Simulation summary

formula, symmetry, system, functional, remark, ΔEf [eV/atom]
Pt10NiPd, P2/m, -, PBEsol, -, 0.02
Pd2Cu3Ni2, R3m, -, SevenNet-0 (machine-learned potential), -, 0.01
YLuZn2P2O2, P2/m, -, PBEsol, -, -1.90
HfTi2Se6, C2/m, -, LDA, doubtful: it includes the strain energy of another functional's geometry, -1.23
Ag2AuGaF6, C2/m, -, PBEsol, -, -1.51
HfTi2Zn2Al2, Cm, ordered Cm structure with 70% unlike-atom pairs, r2SCAN, -, -0.35
Co3NiAl4, Im-3m, -, r2SCAN, doubtful, -0.60
Ga6Se5S, P3m1, -, rev-vdW-DF2, -, -0.59
ScNbO4, C2/c, -, r2SCAN, -, -3.38
C16H16N2Te4, P-1, -, LDA, doubtful: it includes the strain energy of another functional's geometry, 0.11
CoZn, Pmmn, -, HSE06, doubtful: it relaxed to a cell whose proportions differ from the given one's by over 8%, -0.09
UPdSb2, P4/nmm, -, r2SCAN, -, -0.59